Computed values

crystal	symmetry	theory	result
tetragonal Rb3MgCl5	I4/mcm	r2SCAN+rVV10	electric field gradient V_zz at Mg -0.47 ×10²¹ V/m²; EFG asymmetry (Mg) 0.00; unsigned quadrupole coupling constant (QCC) of Mg 2.24 MHz; highest nuclear quadrupole resonance frequency of magnesium 0.672 MHz
tetragonal Mo2Ru5AlB2	P4/mbm	DFT (r2SCAN)	unsigned quadrupole coupling constant (QCC) of Al 1.24 MHz; highest nuclear quadrupole resonance frequency of aluminum 0.371 MHz; electric field gradient V_zz at B 0.21 ×10²¹ V/m²; EFG asymmetry (B) 0.71; unsigned quadrupole coupling constant (QCC) of B 0.206 MHz; highest nuclear quadrupole resonance frequency of boron 0.111 MHz
tetragonal Sr8Cr3RuO16	I422	r2SCAN+U	electron effective mass 33.00 m₀
triclinic C11H12ClNO4	P-1	r2SCAN+rVV10 shifted to the HSE06 gap	static refractive index n(0) 1.83; electronic contribution to the dielectric constant 3.35; refractive index n (λ = 589 nm) 1.91; optical anisotropy Δn in the long-wavelength limit 0.509; birefringence (λ = 589 nm) 0.617; Abbe no. 12